DFT results

HISS run on wurtzite AlN (P6₃mc, No. 186), (Ti_Al + Hᵢ) complex, N↑ − N↓ equivalent to 0 μB at q = 0 and 1 μB at q = -1 finished: mass-weighted displacement ΔQ between the charge states (0/-1) = 0.89 amu^½ Å, largest displacement of an atom between the charge states (0/-1) = 0.09 Å
DFT-HSE06 run on interstitial H near the interface of amorphous SiO2 on β-Ga2O3(-201), 1.6 Å into the amorphous SiO2 from interface 2, bonded to 1 O at charge +1, bonded to 1 Ga at charge -1 (remark: one site in one model; one charge is only metastable; the H stays a proton, with its electrons on the stack's own atoms; its depth differs with its charge; this method missed its lab check) finished: transition level above valence band of β-Ga2O3 (+1/0) = 6.29 eV, transition level below conduction band of β-Ga2O3 (+1/0) = -2.10 eV, transition level above valence band of amorphous SiO2 (+1/0) = 6.70 eV, transition level below conduction band of amorphous SiO2 (+1/0) = 0.77 eV
a collision-limit estimate on PBE0-D3(BJ) run on gas-phase reaction Mg(OAc)2 → Mg(OAc) + OAc (remark: not checked against measurements) finished: log10 of an upper bound on the high-pressure rate constant in s⁻¹ (200 °C) = -37.0, log10 of an upper bound on the high-pressure rate constant in s⁻¹ (300 °C) = -27.1, log10 of an upper bound on the high-pressure rate constant in s⁻¹ (400 °C) = -20.2
DFT-r2SCAN run on amorphous oxide of In and Ga in the atomic ratio 1:2, Ga atom (bonded to 4 O; 3.59 Å from the defect) at an O vacancy (charge 0; the missing O was bonded to 2 In and 1 Ga; nearest metals Ga at 1.6 Å, In at 1.7 Å, In at 2.7 Å, In at 2.9 Å and Ga at 3.4 Å) (remark: such values missed their lab check; a learned potential made the glass) finished: quadrupole coupling C_Q of ⁷¹Ga = -6.8 MHz, field-gradient asymmetry η = 0.13
DFT-r2SCAN run on theta-Al₂O₃, Nᵢ diffusion, path: the lowest for long-range travel along one line, charge -3 (remark: a rival form or path lies close; not checked against measurements) finished: migration barrier at a hydrostatic volume change of -1.5% = 1.399 eV, migration barrier at a hydrostatic volume change of +1.5% = 1.566 eV, migration barrier at +2% biaxial strain in the (001) plane = 1.799 eV, migration barrier at -1% strain under uniaxial stress along [100] = 1.360 eV, migration barrier at +1% strain under uniaxial stress along [100] = 1.642 eV
HSE06 on r2SCAN geometries run on amorphous Ga-Zn oxide (Ga:Zn = 1:5), O atom (bonded to 4 Zn; 3.60 Å from the defect) at an O vacancy holding one H (charge -1; as H on metal; the missing O was bonded to 1 Ga and 2 Zn; nearest metals Ga at 1.5 Å, Zn at 1.5 Å, Zn at 1.9 Å, Zn at 3.1 Å and Zn at 3.2 Å) (remark: such values missed their lab check; a learned potential made the glass; it may ionize in a larger cell; metals trap two of the electrons, and in HSE06 such forms are almost never as stable as charge +1; the sign means little, as η is near 1) finished: quadrupole coupling C_Q of ¹⁷O = 2.73 MHz
r2SCAN+rVV10 run on NH₂/NH-terminated β-Si₃N₄(0001) (6.0 and 6.0 nm⁻², respectively), reaction Al-N-H* + Si2Cl6 → Al-N-Si(SiCl3)Cl2* + HCl (next cycle's ligand exchange; following N-H* + AlMe3 → N-AlMe2* + CH4 and then N-AlMe2* + NH3 → N-AlMe(NH2)* + CH4 and then N-AlMe(NH2)* + NH3 → N-Al(NH2)2* + CH4; the grafted Al is bonded to one N and two NH2 of the surface; SiCl3 = trichlorosilyl), A_cell = 1.50 nm² finished: highest occupied level of the slab (before the step, relative to vacuum) = -4.44 eV, lowest unoccupied level of the slab (before the step, relative to vacuum) = -0.80 eV, highest occupied level of the slab (after the step, with any gaseous product gone, relative to vacuum) = -5.26 eV, lowest unoccupied level of the slab (after the step, with any gaseous product gone, relative to vacuum) = -1.51 eV
DFT-r2SCAN run on amorphous Ga-Zn oxide (Ga:Zn = 2:1), O atom (neighbours Ga at 1.83 Å (which has 4 O), Ga at 1.85 Å (5 O), Ga at 1.98 Å (4 O); 2.53 Å from the defect) at interstitial H (charge -1; as H on metal; nearest metals Ga at 1.6 Å, Ga at 2.5 Å, Zn at 2.6 Å, Ga at 2.9 Å and Ga at 3.1 Å) (remark: such values missed their lab check; a learned potential made the glass; usually not the lowest form at this charge) finished: quadrupole coupling C_Q of ¹⁷O = 6.09 MHz, field-gradient asymmetry η = 0.52
DFT-HSE06 run on Sn on In's site with added F near the interface of amorphous HfO2 on amorphous In2O3, 3.0 Å into the amorphous In2O3 from interface 1 (remark: one site in one model; not checked against measurements) finished: binding energy (positive if bound) relative to interstitial F 5.8 Å into the amorphous In2O3 (Fermi level at the CBM of amorphous In2O3) = 0.09 eV
r2SCAN+rVV10//rev-vdW-DF2 run on CH₃ adsorbed on an aluminum-terminated Al₃Ta(110) slab precovered with 7.2 bromine atoms per nm², slab cell with a surface area of 1.4 nm² (remark: the same calculation in rev-vdW-DF2 missed its lab check on clean surfaces; the surface itself rearranges; the layer rearranges into a lower form than its reference; may include a further rebuilding of the surface) finished: adsorption energy (negative if bound) = -1.63 eV, change in adsorption energy from the clean surface (positive if weaker) = 0.31 eV
LAK on r2SCAN geometries run on amorphous oxide of In and Zn in the atomic ratio 5:1, In atom (bonded to 5 O; 2.61 Å from the defect) at interstitial H (charge -1; as a hydroxyl; nearest metals In at 2.5 Å, In at 2.5 Å, In at 2.6 Å, In at 2.9 Å and In at 2.9 Å) (remark: such values missed their lab check, which had only other elements; a learned potential made the glass; the structure isn't a minimum in HSE06; it may ionize in a larger cell; metals trap two of the electrons, and in HSE06 such forms are almost never as stable as charge +1; includes a lasting rearrangement of the glass) finished: quadrupole coupling C_Q of ¹¹⁵In = -370 MHz
RPBE//rev-vdW-DF2 run on reaction Hf(NH2)Cp2* → HfCp2(NH)* + H* on Hf/N-terminated HfN(100) (remark: this method puts whole depositions too far uphill; an adsorbate's ring lies on the surface, and has nearly left its metal) finished: reaction energy (each species adsorbed separately) = -0.61 eV
PBEsol on rescaled r2SCAN geometries run on TaC (Fm-3m), He trapped at a vacancy of C (remark: not checked against measurements) finished: log10 of the vacancies per host atom needed to trap half of the He (100 °C) = -30.5, log10 of the vacancies per host atom needed to trap half of the He (400 °C) = -17.6, log10 of the vacancies per host atom needed to trap half of the He (800 °C) = -11.6
r2SCAN+rVV10 run on (101)-oriented alpha-cristobalite SiO₂ with 4.9 Q3 Si-OH surface sites per nm², band of the Ru-O stretch of OH bonded to Ru (mixed with the skeletal bend at C bonded to O and Ru; skeletal bend at Ru bonded to two C and three O; one mode per cell) at the reacting site after the step O-Ru(C5H5)(CO)2* + H2O → O-Ru(OH)(CO)2* + CpH (earlier: RuCpEt(CO)2 binds at O-H and loses Et as C2H6), 1.6 nm² per periodic cell (remark: the product may have lower forms) finished: mean length of the stretching bonds = 2.040 Å, Cartesian force constant between the bond's two atoms (along the bond) = 10.4 eV/Å²
LAK ΔSCF on r2SCAN geometries run on monoclinic HfO₂(010) slab contacted on both sides by TiN(001), N atom (bonded to 6 Ti at 2.02 to 2.15 Å; 3.0 Å from the defect's centre; 2.1 Å into the electrode from the electrode's outer plane) at C on N's site (in the electrode's outer plane) in a stack (remark: atoms' shifts narrowly missed their lab check; one small model of the interface; the stack has a lower, rebuilt form) finished: core-level N 1s binding energy (from the Fermi level, calibrated to one measured line) = 397.12 eV, core-level N 1s binding-energy shift (relative to the mean line inside the electrode without the defect) = 0.15 eV
rev-vdW-DF2 run on H/Si(111) (H-capped everywhere but the reacting site), band of the antisymmetric Si-Cl stretch of Cl bonded to Si (one mode per cell) at the reacting site after the step SiHCl3(g) → SiHCl2* + Cl* (at two neighbouring top atoms (bare Si and bare Si)), 1.2 nm² per periodic cell (remark: the product may have lower forms) finished: mean length of the stretching bonds = 2.067 Å